With RPBE on rescaled r2SCAN geometries, we obtain for a free-standing 3.07 nm thick (111) film of Al3Sc (Pm-3m) (13 atomic layers, 300 K, current along [1-21]) (remark: not checked against measurements) a ballistic conductance per width of 14.6 G₀/nm, a ballistic conductance per cross-sectional area of 0.365 ×10¹⁵ S/m², a ratio to the bulk's ballistic conductance per area of 0.657 and a ratio to the bulk's conductivity (at the same constant relaxation time) of 0.471.

With scalar-relativistic r2SCAN, we obtain for a two-atom system of uncharged Al and Ge in free space (lowest-energy spin-unrestricted solution found) a net number of unpaired spins (0.2 Å apart) of 3, a net number of unpaired spins (0.25 Å apart) of 1, a net number of unpaired spins (0.3 Å apart) of 1, a net number of unpaired spins (0.35 Å apart) of 1, a net number of unpaired spins (0.4 Å apart) of 1 and a net number of unpaired spins (0.45 Å apart) of 1.

With rev-vdW-DF2, we obtain for the elementary step BCl₂* + * → BCl* + Cl* on Rh(111) (remark: not checked against measurements) a reaction energy (each species adsorbed separately) of -0.91 eV.

With ωB97M-V/C-PCM//B3LYP-D4, we obtain for the aqueous cleavage of the Si-H bond of Si-H on the dimer of a nine-atom cage cut from Si(100) and capped with H (a cluster model of silicon) by HF2⁻ (3 further explicit waters, etchant at 1 mol/L, associative path) (remark: this method missed its lab check) a Gibbs energy barrier at 25 °C (largest rise from the reactants or any minimum reached first) of 117.4 kJ/mol and a log10 of the Eyring rate per bond in s⁻¹ (25 °C, 1 mol/L of etchant) of -7.8.

Calculations on splitting of Si(OSiH₃)₃–CH₃ (a cluster mimicking low-k organosilica) at the Si–C bond by OH⁻ under aqueous conditions (extra explicit waters: 3, etchant: 1 M, mechanism: associative) with ωB97M-V/C-PCM//B3LYP-D4 (remark: this method missed its lab check; the change with temperature is unreliable; B3LYP-D4 and ωB97M-V disagree, so the saddle may be misplaced) yield a log10 of the Eyring rate per bond in s⁻¹ (80 °C, 1 mol/L of etchant) of -8.3.

Calculations on a Ga atom (neighbours O at 1.85, 1.87 and 1.90 Å; nearest metal Ga at 2.90 Å; 1.52 Å from the defect) with the most spin in its sphere at an O vacancy (charge +1; the missing O was bonded to 1 In and 2 Ga; nearest metals Ga at 1.5 Å, Ga at 1.9 Å, In at 2.4 Å, Ga at 3.5 Å and Ga at 3.5 Å) in a-In-Ga-O (cation ratio In:Ga = 1:2) with LAK on r2SCAN geometries (remark: a learned potential made the glass; this form is never the stable one in HSE06) yield a net s spin on the atom (in its PAW sphere) of 0.071 electrons, a net p spin on the atom (in its PAW sphere) of 0.081 electrons and a net d spin on the atom (in its PAW sphere) of 0.010 electrons.

Calculations on a C atom (in C7H6O; bonded to 3 C) of reacted benzaldehyde (inserted into a surface Si-N bond) on a-Si₃N₄ with 4.3 NH₂/nm² and 4.3 NH/nm² (adsorbed at a surface density of 0.86 × 10¹⁴ per cm²) with PBEsol ΔSCF on r2SCAN+rVV10 geometries (remark: not checked against measurements; one small patch, and a learned potential made the glass; the surface is metastable, as it has a lower form; other products may be lower) yield a core-level C 1s binding-energy shift (relative to C bonded to 3 C in gaseous benzaldehyde) of -1.28 eV.

With r2SCAN+rVV10//rev-vdW-DF2, we obtain for C₂H₆ adsorbed on the Ru(0001) surface (remark: the same calculation in rev-vdW-DF2 missed its lab check on binding energies) a harmonic free energy of adsorption at 10 Pa (200 °C) of 0.59 eV, a harmonic free energy of adsorption at 10 Pa (300 °C) of 0.79 eV and a harmonic free energy of adsorption at 10 Pa (400 °C) of 0.98 eV.